Computed values

According to HSE06 on r2SCAN geometries, InGaZnO4 (R3m) with Ti on 25% of the Zn sites (3.1×10²¹ cm⁻³) (crystal with Ga and Zn in separate layers, periodic array of neutral dopants, at the undoped r2SCAN lattice, site symmetry m, no spin-orbit coupling) (remark: not checked against measurements; another form is close in energy, and other methods may prefer it) has a carrier group velocity at the Fermi surface divided by that of the pristine host band, corrected for the array's zone folding of 1.04, a Bloch spectral weight of the unfolded band at the Fermi level EF of 96 %, a Ti character of the band at the Fermi surface of 1.7 % and a site-projected band weight at the Fermi surface (replaced atom, before doping) of 2.0 %.
At the HSEsol level, a beryllium divacancy (V_Be–V_Be) in alpha-BeO (most stable configuration of each charge state) (remark: the spin is unsure; not checked against measurements) shows a transition level ε(0/-1) measured from the VBM of 1.96 eV, a pressure coefficient of ε(0/-1) − EV of 2 meV/GPa and a pressure coefficient of the depth of the (0/-1) charge transition level below the conduction band edge of 47 meV/GPa.
According to r2SCAN with half a core hole, an O atom (neighbours Zn at 2.02 Å (which has 4 O), In at 2.14 Å (6 O), In at 2.18 Å (6 O)) in indium zinc oxide (amorphous, 1 In per 2 Zn) (sample 5, generated by quenching, no defect introduced, smeared by 1 eV, energy axis anchored to the peak position measured for ZnO) (remark: not checked against measurements; a learned potential made the glass) has an oxygen K-edge photoabsorption cross section at peak 1 of 4 of 1.12 Mb, an oxygen K-edge photoabsorption cross section at peak 2 of 4 of 0.73 Mb, an O K-edge absorption cross section at the 3rd of 4 peaks of 0.69 Mb and a maximum cross-section of the 4th of 4 peaks in the O K-edge absorption spectrum of 0.46 Mb.
According to rev-vdW-DF2, the elementary step HCOOH* → CHOH* + O* on C2H5-covered Ru(0001) with 4.9 preadsorbed C2H5 per nm² (1.02 nm² surface supercell) (remark: this method missed its lab check on clean surfaces' barriers; the layer rearranges into a higher form than its reference, and a lower one may exist; an adsorbed state may be short-lived; the layer has a lower arrangement that the search missed; the barrier may be too high, as the path starts above the reactants' lowest state; the search may have missed a lower arrangement of the layer) has an Ea,rev (from separately adsorbed products) of 1.49 eV.
At the r2SCAN + one-dimensional multiphonon theory with HSE06 coupling level, a vacancy–tin defect pair (V_Ga–Sn_Ga) in InGaZnO4 [P2/m] (no cation disorder, net spin moment per supercell 1 μB in charge state -1 and 0 μB in charge state -2) (remark: one charge is never the lowest (negative U); such values missed their lab check badly, and real capture can be far faster) shows an electron trapping cross-section at 300 K, direct multiphonon mechanism, trap charge -1 before capture of 4.3e-20 cm².
At the DD-PBE0 on HSE06 geometries level, C on O's site next to Mg on Hf's site in monoclinic HfO2 [P21/c] (charge 0, spin 1, on the O site with 3 Hf at a mean 2.08 Å, about C1 symmetry, nucleus: Hf with 6 O at 2.03 to 2.28 Å and 1 C at 2.47 Å, 2.47 Å from the atom with the most spin) (remark: the ground state is unsure) shows a N↑ − N↓ in the atom's Voronoi cell of 0.086 electrons.
At the r2SCAN+rVV10 level, free-standing GeO2 in the rutile structure (P42/mnm, (001) slab, thickness = 10 cation layers) (2×2 supercell, 4 HF adsorbed on each surface per 78 Å² cell) (remark: not checked against measurements) shows an E_surf (mean of both faces, relative to the crystal and free HF at 0 K) of 0.57 J m⁻², a 0 K formation energy E_f relative to bulk rutile (P42/mnm) and HF(g) of 137.8 meV per cation and a total-energy change on adsorption per HF added to the pristine slab (negative if stabilizing) of -2.413 eV.
According to ωB97M-V/SMD//B3LYP-D4, hydrated OH⁻ cleaving the Ge-Ge bond of Ge(OGeH3)(GeH3)2-GeH3, a cluster model of Ge under its native oxide (3 additional explicit water molecules, 1 M etchant, direct pathway without adduct formation) (remark: this method missed its lab check; no saddle was found, so a constrained structure stands in for it) has a G_rel of the first TS (Ge-O forming, Ge-Ge breaking) at 25 °C, referenced to the free reactants of 67.5 kJ/mol.
According to G0W0@ωB97X-D3(BJ)//ωB97X-D3(BJ), gaseous MgCpPh (name: (cyclopentadienyl)(phenyl)magnesium) has an ionisation energy of occupied level 1, counted from the highest, degenerate levels grouped of 8.7 eV.
At the r2SCAN+rVV10 level, the reaction O-SiH(NMe2)2* + NH3 → O-Si(NH2)(NMe2)2* + H2 (co-reactant's ligand exchange; following O-H* + SiH(NMe2)3 → O-SiH(NMe2)2* + HNMe2; the grafted Si is bonded to one O of the surface) on α-cristobalite SiO2(101) with a single-silanol surface concentration of 4.9 × 10¹⁴ cm⁻² (1.63 nm² surface cell) shows a lower limit for the imaginary reaction-coordinate frequency of the activated complex of 564 cm-1.
At the RPBE//rev-vdW-DF2 level, AlH3(N(CH3)3) adsorbed on Al-terminated RuAl(100) precovered with 13.0 F per nm² (1.07 nm² surface supercell) (remark: the same calculation in rev-vdW-DF2 missed its lab check on clean surfaces; the layer rearranges into a higher form than its reference, and a lower one may exist; an adsorbed state may be short-lived) shows a chemisorption or physisorption energy (negative if bound) of -0.69 eV and a change in adsorption energy relative to the clean surface (positive = weaker binding) of 0.59 eV.
According to RPBE//r2SCAN+rVV10, the reaction F* + SiMe3* → SiMe3F (ligand's removal by a reducing agent's fragment; following SiMe3F → SiMe3* + F*; the grafted Si is bonded to three Co of the surface) on uncovered Co(0001) surface (surface cell area 0.84 nm²) (remark: not checked against measurements; a lower path may exist) has an energy barrier of 0.86 eV.
According to DFT (r2SCAN), one impact of a neutral 50 eV Xe atom on Si(100)-(2×1):Cl with one Cl per dimer Si atom (normal incidence aimed 1.91 Å from one Si and 0.14 Å from another, these lying 1.2 Å and 2.5 Å below the top respectively, slab at 0 K, at F_max on the projectile) (remark: not checked against measurements; one trajectory, not a mean) has a potential energy V (zero for the slab at rest with the projectile far away) of 15.97 eV.
At the rev-vdW-DF2//r2SCAN+rVV10 level, the reaction CH3* → CH2* + H* (decomposition of an adsorbed fragment; the group's H moves to a surface N atom that is three or more bonds from its site, and its C atom bonds to a surface In atom that is two bonds from its site) at two bonded surface atoms (In-CH3 and N-H) on otherwise clean InN(11-20) (1.40 nm² cell) (remark: not checked against measurements) shows an energy of reaction of 0.78 eV and a ΔE to the best-site product found of -0.76 eV.
At the transition-state theory with Eckart tunneling on PW6B95-D3(BJ)//ωB97X-D3(BJ) level, the gas-phase oxidative addition Co(CH2CHCH2)(CO)2 + HI → CoH(CH2CHCH2)I(CO)2 (remark: the same calculation in ωB97M-V missed its lab check on rates; overstated, as the saddle lies below the reactants; may be far slower at low pressure) shows a base-10 logarithm of the limiting high-pressure rate constant k∞ in cm³ molecule⁻¹ s⁻¹ at 100 °C of -13.7, a base-10 logarithm of the limiting high-pressure rate constant k∞ in cm³ molecule⁻¹ s⁻¹ at 200 °C of -13.8, a base-10 logarithm of the limiting high-pressure rate constant k∞ in cm³ molecule⁻¹ s⁻¹ at 300 °C of -13.8 and a base-10 logarithm of the limiting high-pressure rate constant k∞ in cm³ molecule⁻¹ s⁻¹ at 400 °C of -13.7.
At the r2SCAN+rVV10 level, MgCp2 adsorbed on fluorinated rutile TiO2(110), with 5.2 terminal F and 5.2 bridging F per nm² (non-dissociative adsorption, θ = 0.87 nm⁻²) (remark: partly dissociated, with a bond stretched by over 18%; the gap nearly closes, so it's sensitive to the cell and method; the surface is metastable, as it has a lower form) shows a minimum Mg-F distance between adsorbate Mg and surface F of 1.96 Å, a largest Δd(Mg-C) on adsorption of 1.527 Å and a largest change in C-C bond length on adsorption of -0.052 Å.